First-principles data

* VAu in Pmma, orthorhombic, on the lattice of VPt: DFT-PBEsol average nearest-neighbour interatomic distance 2.659 Å, ⟨dNN⟩ (Au site, 12-fold coordination) 2.696 Å
* LuInV2O8 in I-4m2: MS0 atomic volume 13 Å³ per atom
* Ag2CuAl in P4mm, tetragonal: LDA (VWN) density of states within about 0.2 eV of the Fermi energy 0.258 states/eV per atom, mean Fermi velocity ⟨vF⟩ 10.75 10⁵ m/s
* TiHf2V in F-43m: PBEsol+DMFT maximum PM-phase persistent d-shell moment 1.506 Bohr magnetons, max. d-shell μ_inst 2.411 Bohr magnetons, ratio of the quasiparticle effective mass to the band mass 1.813
* BAlAs2 in Pmm2, orthorhombic, +3% biaxial strain in the (001) plane, other dimensions held: DFT-r2SCAN calculated minimum direct band gap 0.681 eV
* InGaSeTe in P3m1, trigonal, -1.5% biaxial strain in the (0001) plane: HSE06+D3 calculated minimum direct band gap 1.040 eV, strain energy per atom 3.902 meV/atom, half-trace of the in-plane stress tensor (compression negative) -1.397 GPa
* chalcopyrite zinc germanium diarsenide, +3.6% biaxial strain in the (110) plane, other dimensions held: LC-ωPBE calculated minimum direct band gap 5.050 eV, strain energy per atom 35.03 meV/atom, half-trace of the in-plane stress tensor (compression negative) 6.735 GPa [experiment: unstrained ZnGeAs2 (I-42d): band gap = 1.15 eV]
* RaAuSeF in P4/nmm: DFT-PBEsol formation energy per atom -1.9 eV/atom
* BaLaMg2 in P4/mmm, tetragonal: DFT-PBEsol Debye temperature derived from elastic moduli 197.6 K
* K2ZrCl2I4 in C2/m: DFT-HSE06 (remark: doubtful) average electron effective mass 1.28 m0
* BaMgB2O5 in C2, monoclinic: SevenNet-0 (machine-learned potential) formation energy per atom -2.7 eV/atom
* Hf3Rh2Cu in P4/mmm, tetragonal: optB86b-vdW density of states within about 0.2 eV of the Fermi energy 0.731 states/eV per atom
* barium nickel trioxide (BaNiO3) in P63mc, hexagonal: DFT-HSE06 calculated minimum direct band gap 3.214 eV
* BaPtAl2 in R-3m, rhombohedral: HSE12s calculated bandgap energy 0.0 eV
* Ba4Ag in Pm-3m, cubic: WC atomic volume 55 Å³ per atom
* ScGeNO2 in Imma: DFT-PBEsol directionally averaged hole effective mass (harmonic mean) 0.677 m0